Calculated properties

tetragonal MgY2Ag intermetallic (P4mm) by WC → DOS near E_F (about ±0.2 eV) 1.277 states/eV per atom, mean Fermi speed 2.427 10⁵ m/s
V3O4Se2 (P3m1) by PBEsol+DMFT → calculated electronic band gap 0.00 eV
rhombohedral strontium gallium arsenide SrGa2As2 (R-3m) by RPA@r2SCAN → formation energy per atom -0.75 eV/atom
trigonal lead beryllium zinc telluride PbBeZn2Te4 (P3m1) by HSE06 hybrid DFT → formation energy per atom -0.42 eV/atom
Sb2S2Se (I41md) by DFT-LDA (remark: doubtful: it includes the strain energy of another functional's geometry) → formation energy per atom -0.06 eV/atom
orthorhombic CdMnSSe (Pmm2) by r2SCAN meta-GGA → hole effective mass (harmonic mean over directions) 0.559 mₑ, maximum atom-resolved spin moment 4.327 μB
MnHgTe2 (R-3m), spins tetrahedral by DFT-LDA → DOS near E_F (about ±0.4 eV) 0.624 states/eV per atom, maximum atom-resolved spin moment 2.819 μB
orthorhombic CdMnOS (Pmmn), 90° magnetic spiral by DFT (PBEsol) (remark: doubtful) → energy relative to the solution from a ferromagnetic initial guess 5.408 meV per Mn atom
ScPtCo2 (P4/mmm), spins up-up-down-down by DFT (PBEsol) → net magnetic moment μ 0.00 μB/atom
LuCuCdAs2 (P3m1) by DFT (PBEsol) → softest optical mode frequency at q = 0 (negative if unstable) 58.71 cm⁻¹
hexagonal iron germanide, uniaxial strain ∥ [0001]: +3%, transverse dimensions constant by PBEsol+DMFT → largest persistent d-electron local moment in the paramagnet 1.299 μB, max. instantaneous d moment 2.071 μB, quasi-particle mass in units of the bare band mass 3.194
monoclinic CdFO2Sb (P21/m) by HSE06+D3 → calculated electronic band gap 3.09 eV
C4Cl6 (C2/m) by HSE06+BSE → E_b (lowest direct exciton) 2.725 eV, E_opt (first bright exciton) 4.038 eV, n_BSE(589 nm) 1.704
MgB2GeO6 (R-3) by DFT (PBEsol) → formation energy per atom -2.39 eV/atom
trigonal H2La2STe (P-3m1) by r2SCAN meta-GGA → calculated electronic band gap 2.09 eV
rhombohedral Cl6CsI (R-3), ε_biax = -4.5% in the (0001) plane, all other strains zero by HSE06+BSE → E_b (lowest direct exciton) 1.342 eV, E_opt (first bright exciton) 2.348 eV, strong-absorption onset (α = 10 μm⁻¹) 2.309 eV
triclinic C14H12N2Se4 (P-1), under 2 GPa by HSE06+D3 → volume per atom 10.8 A^3/atom
Co2Au5Si (Pbam) by DFT-LDA (remark: doubtful: it includes the strain energy of another functional's geometry) → formation energy per atom 0.13 eV/atom
monoclinic Br2C18F10N2S2 (P21/c), under 2 GPa by rVV10 → calculated electronic band gap 1.82 eV
orthorhombic YPd2Zn intermetallic (Pmma), at the lattice parameters of YNi2Zn by r2SCAN meta-GGA → mean nearest-neighbor separation 2.480 Å, mean first-shell distance at the Pd site 2.686 Å
rhombohedral Ti2S3 (titanium sesquisulfide) (R-3) by WC → calculated electronic band gap 0.00 eV
trigonal manganese gallium silicide Mn2Ga2Si (P-3m1), spin-unpolarized by DFT (PBEsol) → calculated electronic band gap 0.00 eV
trigonal Re2S5SnTe (P3m1) by MS2 (remark: doubtful: it includes the strain energy of another functional's geometry) → formation energy per atom -0.09 eV/atom
hexagonal YZnSn intermetallic (P63/mmc), -0.5% (0001) biaxial strain by vdW-DF3-opt2 → DOS near E_F (about ±0.2 eV) 0.506 states/eV per atom
Ag8In (I4/mmm) by r2SCAN meta-GGA → formation energy per atom -0.02 eV/atom
monoclinic copper cadmium aluminum selenide CuCdAlSe3 (Cm) by SOGGA11-X → calculated E_g^dir 3.281 eV
tetragonal CoPt3Al2 intermetallic (P4mm) by DFT-LDA (remark: doubtful) → net magnetic moment μ 0.07 μB/atom
tetragonal Pb2STe (P4/mmm) by DFT (PBEsol) → a-axis lattice constant 4.387 Å, unit cell dimension c 6.210 Å, density ρ 7.975 g/cm^3, mean nearest-neighbor separation 3.102 Å
monoclinic CuO5PZr (C2/c) by DFT (PBEsol) → formation energy per atom -2.39 eV/atom
Ca2Rh3Zn (R-3m), +2% uniaxial strain along [0001] by WC → DOS near E_F (about ±0.2 eV) 0.969 states/eV per atom
orthorhombic HgSeTe2Zn2 (C222) by optB88-vdW → DOS near E_F (about ±0.2 eV) 0.027 states/eV per atom
monoclinic Ga4In2S3Te3 (Cm), +4.5% shear, axes [010] and [001] by r2SCAN+D3(BJ) → ΔE vs. the undeformed cell 1.861 meV/atom, σ_shear 0.490 GPa